Computed values

Cd4HgTe5 [R3m, no. 160] was studied in PET-MAD-S 1.6+D3(BJ) (machine-learned potential), where its bulk modulus equals 40 GPa.
AuNCO [P2_1/m, no. 11] was studied in r2SCAN+D3(BJ), where its volume equals 15.1 Å³ per atom.